| formula | symmetry | system | method | electronic DOS in a window of about ±0.4 eV centered on the Fermi energy [states/eV per atom] | spin polarisation of the electronic states near the Fermi level [%] | total magnetization of the cell [μ_B] | largest atomic spin magnetic moment [μ_B] |
|---|---|---|---|---|---|---|---|
| Ta₅CrC₆ | No. 2 | neutral carbon self-interstitial, supercell size: 36 atoms | PBEsol | 0.353 | 8.28 | 4.886 | 1.700 |